Ge1 Pd2 (P31m, No. 157), indium dopant on a palladium site (In$_\text{Pd}$) (11-fold site), on 1 of 18 sublattice sites; rev-vdW-DF2; N(E) within ~0.4 eV of E$_F$: 0.221 states/eV per atom
Ni$_2$SiO$_4$ (nickel(II) orthosilicate) (Fd$\bar{3}$m, No. 227), hydrogen dopant on an oxygen site (H$_\text{O}$), 3.12% H doping; r2SCAN; total spin magnetic moment of the cell: 31 μ_B; highest spin magnetic moment among all atomic sites: 1.687 μ_B
B4 C2 Ce2 Co3 Ir1 (C222, No. 21); MACE-MPA-0 (machine-learned potential); compression modulus: 185 GPa
Al2 Ba3 Ge1 Si1, thin film exposing the (100) face, approximately 11 Å thick, indexed in the ordered unit cell, with Mg on the outermost Al sites; BEEF-vdW; E$_{vac}$ − E$_F$: 3.16 eV
Ag5 Au1 Y6 (P2/m, No. 10), mercury dopant on a gold site (Hg$_\text{Au}$), on 1 of 4 sublattice sites; r2SCAN+rVV10; N(E) within ~0.4 eV of E$_F$: 0.643 states/eV per atom
B1 Y1 (R$\bar{3}$m, No. 166), chlorine dopant on a boron site (Cl$_\text{B}$), on 1 of 14 sublattice sites; r2SCAN; N(E) within ~0.4 eV of E$_F$: 0.597 states/eV per atom
MgPt2Ga (P63/mmc), (11-20) surface, 10.6 Å film; r2SCAN+SOC (remark: doubtful); N(E) within ~0.2 eV of E$_F$: 0.444 states/eV per atom
As2 Ba1 O8 Pt1 (C2/m, No. 12), antimony dopant on an arsenic site (Sb$_\text{As}$), on 1 of 6 sublattice sites; SOGGA (remark: doubtful: it includes the strain energy of another functional's geometry); energy of substitution: 0.72 eV
AlB2N2P (I-4m2), (100) surface, 7.4 Å film; HSE06; calculated E$_g$: 0.98 eV
TiMoC (R3m), S substituting for C (site 2 of 2), 1 in 8; r2SCAN; N(E) within ~0.4 eV of E$_F$: 0.678 states/eV per atom
Br1 Ca2 Cl1 F1 H1 (I2$_1$2$_1$2$_1$, No. 24); optB88-vdW; enthalpy of mixing ΔH$_{mix}$ from the P$\bar{4}$m2 end members Ca$_2$HFBr$_2$ and Ca$_2$HFCl$_2$: 10.21 meV atom⁻¹; G$_H$: 20.41 GPa; Hill Young's modulus E$_H$: 51.07 GPa; largest normal-mode wavenumber at the simulation cell's Brillouin-zone center: 994.8 cm⁻¹; Poisson's ratio (Hill): 0.251
Cd1 Pb2 Se1 Te2 (P3m1, No. 156); r2SCAN; lattice parameter a: 4.426 Å; c-axis lattice parameter: 10.83 Å